Simulation summary

Formula & System & Method & Remark & Result \\
\hline
amorphous phase of In-Ga-Zn-O with 1:1:4 cation stoichiometry & Zn atom (bonded to 4 O; 2.62 Å from the defect) at interstitial H (charge -1; as H on metal; nearest metals Zn at 1.7 Å, In at 1.8 Å, Zn at 2.6 Å, Ga at 3.2 Å and Zn at 3.2 Å) & r2SCAN & such values missed their lab check; a learned potential made the glass; usually not the lowest form at this charge & quadrupole coupling C_Q of ⁶⁷Zn 20.7 MHz; field-gradient asymmetry η 0.70 \\
InGaZnO₄ (amorphous, low density, 5.24 g/cm³) & O atom (bonded to 1 In and 2 Zn; to 1 In, 1 Ga and 2 Zn without the defect; 2.89 Å from the defect) at an O vacancy holding one H (charge +1; as H on metal; the missing O was bonded to 1 In, 2 Ga and 1 Zn; nearest metals Ga at 2.0 Å, Ga at 2.0 Å, Zn at 2.1 Å, In at 2.4 Å and Zn at 3.7 Å) & r2SCAN & not checked against measurements; a learned potential made the glass; the structure isn't a minimum in HSE06; without the cell's charged background, about 0.2 eV higher per unit of positive charge; with the core hole its sign may differ & initial-state O 1s binding-energy shift (relative to its element's mean in the defect-free film) -0.46 eV; initial-state O 1s binding-energy shift (relative to the same atom without the defect) -0.19 eV \\
the gas-phase dissociative ionization e⁻ + C2H3Cl → CHCl + CH2⁺ + 2 e⁻ & parent molecule: chloroethylene & B2GP-PLYP-D3(BJ)//ωB97X-D3(BJ) & this method's mean absolute error is over its lab check's limit; a ground state's spin is unsure & thermochemical threshold energy at 0 K 17.31 eV \\
Na (single atom) / free-standing pristine 1L GaSe & - & r²SCAN+rVV10 & not checked against measurements & barrier to pass through the sheet from where it lands 1.54 eV \\
amorphous Ta₂O₅ with 4.7 OH per 100 Å² of surface & reaction Ru(EtCp)(NC4H4) → RuC11H13N(H)* (in which the surface's O-H bond parts, with what it took from the surface in brackets; Ru(EtCp)(NC4H4) = (ethylcyclopentadienyl)(pyrrolyl)ruthenium), surface cell area 1.27 nm², p = 10 Pa & transition-state theory on HSE06-D3(BJ)//r²SCAN+rVV10 & r2SCAN+rVV10 missed its lab check on sticking probabilities; no saddle was found; one patch of a glass that a learned potential made; the path is probably at a poor site; the product can fall back, so it assumes a further step that takes 1 s; the slab has a lower form & log10 of the net rate per site in s⁻¹, ignoring competing reactions (150 °C) -3.2; log10 of the net rate per site in s⁻¹, ignoring competing reactions (250 °C) -2.7; log10 of the net rate per site in s⁻¹, ignoring competing reactions (350 °C) -2.4; log10 of the net rate per site in s⁻¹, ignoring competing reactions (450 °C) -2.7 \\
gaseous Ir(O2CH)⁺ & doublet, cation of: (formato)iridium & ωB97X-D3(BJ) & - & Ir-O distance (center to ligand) 1.989 Å; O-Ir-O angle 65 degrees \\
Si(111), with one H on each top Si atom & etch step (*Si)2SiF2 + HCl(g) → (*Si)SiClF2 + *SiH (HCl breaking the Si-Si back bond; once the site has reacted with 1 HF), 1.15 nm² cell & transition-state theory on r²SCAN+rVV10 & this method missed its lab check on barriers & log10 of the rate of crossing the barrier in s⁻¹ (from the gas at 1 Torr, per free site, 25 °C) -16.9; log10 of the rate of crossing the barrier in s⁻¹ (from the gas at 1 Torr, per free site, 250 °C) -8.5; log10 of the rate of crossing the barrier in s⁻¹ (from the gas at 1 Torr, per free site, 600 °C) -3.9; log10 of the rate constant of crossing the barrier in s⁻¹ (from the adsorbed state, 25 °C) -10.6; log10 of the rate constant of crossing the barrier in s⁻¹ (from the adsorbed state, 250 °C) -1.1 \\
aluminum adatom on a free-standing trigonal-prismatic (2H) WSe₂ monolayer & - & HSE06 & - & most stable charge with Fermi level in mid gap 1 e; highest stable charge 1 e; lowest stable charge 0.00 e \\
the gas-phase dissociative electron attachment e⁻ + TiCpBr3 → TiCpBr2⁻ + Br & - & r²SCAN-D4//ωB97X-D3(BJ) & not checked against measurements & thermochemical threshold energy at 0 K 1.68 eV \\
gas-phase dissociation AsH2(tBu) → AsH(tBu) + H & - & PBE0-D3(BJ)//ωB97X-D3(BJ) & not checked against measurements & bond dissociation energy at 0 K 3.01 eV \\
freestanding (101)-oriented tetragonal Hf₀.₅Zr₀.₅O₂ (P42/nmc) thin film with a thickness of 5 cation layers & indexing cell: 3.6 × 3.6 × 5.2 Å, cation order: alternating Hf/Zr planes, H₂O coverage: 5 per 45 Å² cell on each face & r²SCAN+rVV10 & not checked against measurements & energy relative to the bulk monoclinic (P21/c) phase and free H2O at 0 K -63.1 meV per cation; energy of the crystal that it was cut from relative to the bulk monoclinic (P21/c) phase 94.9 meV per cation \\
a-Al₂O₃ functionalized with OH at 7.2 groups/nm² & O atom (bonded to O and Al of the surface; accepting an H bond from O) of adsorbed atomic O, adsorbed at a surface density of 0.90 × 10¹⁴ per cm² & PBEsol ΔSCF on r²SCAN+rVV10 geometries & one small patch, and a learned potential made the glass; the surface is metastable, as it has a lower form; at best metastable, as a reacted form is lower; a bond of the surface opens; less sure, as electrons probably drifted into a level that the hole pulls down & core-level O 1s binding energy (from the vacuum level of the adsorbate-free surface, calibrated to one measured line) 537.45 eV; core-level O 1s binding-energy shift (relative to the substrate's own line) 1.41 eV \\
(112̄0) 180° domain wall in wurtzite Al₀.₉₅₈Sc₀.₀₄₂N & armchair inversion domain wall, one random 240-site supercell & r²SCAN+rVV10 & not checked against measurements & wall energy 283 mJ/m²; mean barrier for the wall to move one step, held flat 294 mJ/m² \\
OH⁻-induced splitting of the Si–N bond of the water-solvated silicon nitride cluster Si(NH₂)F₂-NH₂ & extra explicit waters: 3, etchant: 1 M, mechanism: associative & LC-ωPBE-D3(BJ)/SMD//B3LYP-D4 & this method missed its lab check; the change with temperature is unreliable; ωB97M-V's Si-N barriers are far below those from measured etch rates & log10 of the Eyring rate per bond in s⁻¹ (80 °C, 1 mol/L of etchant) 4.2 \\
gas-phase dissociative ionization e⁻ + GeMe2(iPr) → GeMe(iPr)⁺ + CH3 + 2 e⁻ & - & ωB97M-V//ωB97X-D3(BJ) & not checked against measurements & thermochemical threshold energy at 0 K 9.59 eV \\
m-ZrO₂ & zirconium-site rhenium (Re_Zr), total spin moment of 1 μB in the +2 charge state and 2 μB in the +1 charge state & HISS & this method missed its lab check & transition level above valence band (+2/+1) 2.26 eV; transition level below conduction band (+2/+1) 3.88 eV \\